Crystal, Case, Theory, Electron affinity χ [eV]
ZrSnSe4, 2D form, TASK, 5.33